Calculated properties

Q: What does PBEsol give for the (112̄0) face of rhombohedral intermetallic CaPtAl₂ in R3m, #160 (4.3 Å film) (remark: doubtful)?
A: The DOS near EF (about ±0.2 eV) is 0.535 states/eV per atom.

Task: estimate the HSE06+D3(BJ) result for a 2D form of monoclinic TaWS₃Te in Cm, #8 (1 layer).
Answer: DOS near EF (about ±0.2 eV) 0.373 states/eV per atom

Q: What does PBEsol give for the (100) face of tetragonal Cs₂OsCl₅Br in I4mm, #107 (3.6 Å film)?
A: The DOS near EF (about ±0.2 eV) is 0.872 states/eV per atom, the spin polarisation in the vicinity of the Fermi level is -100 % and the maximum atom-resolved spin moment is 1.227 Bohr magnetons.

Q: What does optPBE-vdW give for a (101̄0) surface slab of intermetallic Pd₂AuCuSn₄ (about 11 Å thick, with In for the outermost Sn) (remark: doubtful)?
A: The DOS near EF (about ±0.2 eV) is 0.388 states/eV per atom.

Task: estimate the HSE06 result for the (110) surface of Ca3LaGe2 in Pmc21 (12.7 Å film).
Answer: DOS near EF (about ±0.2 eV) 0.363 states/eV per atom

Q: What does PBEsol give for Pd2NiGe4 in R-3m?
A: The DOS near EF (about ±0.2 eV) is 0.390 states/eV per atom, the isotropic shear modulus μ (Hill approximation) is 36.86 GPa, the Hill Young's modulus EH is 101.0 GPa, the elastic tensor component C11 is 163.4 GPa, the elastic tensor component C12 is 115.1 GPa and the elastic tensor component C13 is 95.26 GPa.

Task: estimate the HSE06 result for the (100) face of tetragonal intermetallic AgCu₇ in I4/mmm, #139 (9.1 Å film).
Answer: DOS near EF (about ±0.2 eV) 0.216 states/eV per atom

Task: estimate the optB88-vdW result for a (10-10) film of Mg5Cu (about 9 Å thick ({11-20} on the underlying hexagonal axes), with In for the outermost Mg).
Answer: DOS near EF (about ±0.2 eV) 0.426 states/eV per atom

Task: estimate the HSE06 result for a (10-11) film of ZrB2 (about 13 Å thick).
Answer: DOS near EF (about ±0.2 eV) 0.158 states/eV per atom

Q: What does PBEsol give for the (010) face of orthorhombic FeSb₂ (iron antimonide) in Pnnm, #58 (16.1 Å film) (remark: doubtful)?
A: The DOS near EF (about ±0.2 eV) is 0.667 states/eV per atom.

Q: What does LDA give for the (10-10) surface of Hf3Ir2RhAl3 in P-62m (6.2 Å film)?
A: The DOS near EF (about ±0.2 eV) is 0.774 states/eV per atom.

Q: What does r2SCAN+SOC give for the (001) surface of ZrIr2 in I41/amd (12.3 Å film)?
A: The DOS near EF (about ±0.2 eV) is 0.772 states/eV per atom.

Task: estimate the PBEsol result for the (110) face of triclinic HfZr₄N (hafnium zirconium nitride) in P1̄, #2 (7.4 Å film).
Answer: DOS near EF (about ±0.2 eV) 0.994 states/eV per atom

Q: What does r2SCAN+SOC give for the (100) surface of YRh2Sn in I4/mmm (11.1 Å film)?
A: The DOS near EF (about ±0.2 eV) is 0.388 states/eV per atom.

Task: estimate the vdW-DF result for trigonal intermetallic Mg₆RhAg₂ in P3̄m1, #164.
Answer: DOS near EF (about ±0.2 eV) 0.376 states/eV per atom

Q: What does PBEsol give for the (110) face of tetragonal intermetallic RhCo₂Ni₂Al₅ in P4/mmm, #123 (4.0 Å film)?
A: The DOS near EF (about ±0.2 eV) is 0.901 states/eV per atom, the spin polarisation in the vicinity of the Fermi level is -27.45 % and the maximum atom-resolved spin moment is 0.576 Bohr magnetons.